Simulation summary

Crystal  Symmetry  Functional  Energy per atom referenced to form 1 in space group P63/mmc [meV per atom]
WC-type NbN  P-6m2  SevenNet-l3i5 (machine-learned potential)  -202.9